DFT results

Sn3Ge12Si [P3m1] by GFN1-xTB (tight binding) → volume per atom 25.5 Å^3/atom
Sc5P4Se [Immm] by r²SCAN → volume per atom 19.1 Å^3/atom
NbMoW4CN5 [Pm] by r²SCAN → volume per atom 10.3 Å^3/atom
FeCo2Ni5 [Cmmm] by r²SCAN → volume per atom 10.8 Å^3/atom
HfNi4Au [F-43m] by HSE06 → volume per atom 12.8 Å^3/atom
CaMgAu2Si2 [P-3m1] by PET-OMat-S (machine-learned potential) → volume per atom 19.4 Å^3/atom
Ti3Si [Cmcm] by GGA-PBEsol → volume per atom 15.0 Å^3/atom
Li2InBS4 [I-4] by optPBE-vdW → volume per atom 19.2 Å^3/atom